{"compound": "Bi3Ag4Mg4Sb", "space_group": "I4mm", "method": "OFR2", "remark": "doubtful: it includes the strain energy of another functional's geometry", "alloy formation enthalpy from the P4/nmm parent compounds MgAgBi and MgAgSb [meV atom⁻¹]": 4.098}
{"compound": "BiAg2Mg2Sb", "space_group": "Imma", "method": "WC", "remark": "doubtful: it includes the strain energy of another functional's geometry", "alloy formation enthalpy from the P4/nmm parent compounds MgAgBi and MgAgSb [meV atom⁻¹]": 5.011}